Simulation summary

NiSi(010) (clean surface, Pnma indexing, b = shortest axis), W atom (in Cl3OW; bonded to O and 3 Cl, and to Si of the surface) of reacted WOCl4 (split into Cl3OW (on Ni and Si) and Cl (on Si)), coverage = 0.89/nm2 by PBEsol ΔSCF on r2SCAN+rVV10 geometries (remark: its lab check passed, but had no case like this; the thin slab distorts; the surface is metastable, as it has a lower form; its calibration, in a metal, may not carry over; other products may be lower; less sure for a transition metal in a compound) → tungsten 4f7/2 electron binding energy below the Fermi level after calibration against a single experimental peak 32.15 eV
reaction cyclo[CH2CH2CH2CH2CH]* → cyclo[CH2CH2CH2CHCH]* + H* on N-terminated ε-TaN(10-11) by RPBE//rev-vdW-DF2 → forward activation barrier from the adsorbed reactant 0.19 eV
reaction Mo((CH3)3CN)2* → Mo(CH3C(CH2)(CH3)N)((CH3)3CN)* + H* on Si-terminated hexagonal MoSi2(10-11) by optB88-vdW//rev-vdW-DF2 (remark: this method puts whole depositions too far uphill) → energy change of the surface reaction, each species adsorbed on its own -0.34 eV
B-O bond cleavage in [BF2(OH)-OH]⁻ by HF in aqueous solution, microsolvated by 3 additional H2O, c(etchant) = 1 mol/L, dissociative path by ωB97M-V/SMD//B3LYP-D4 (remark: this method missed its lab check; the change with temperature is unreliable; rough, as its top isn't a saddle) → Gibbs energy of activation at 80 °C taken as the largest increase from the reactants or any preceding minimum 69.8 kJ/mol, log10 of the Eyring rate constant per bond (s⁻¹) at 80 °C and 1 M etchant 2.5